Simulation summary

[GGA-PBEsol] hexagonal intermetallic LiIr (P-6m2, No. 187) (remark: doubtful): mean Fermi velocity = 5.000 10⁵ m/s